According to DFT-PBE, In1 Na1 Se2 (space group No. 166) has a bulk modulus of 38 GPa.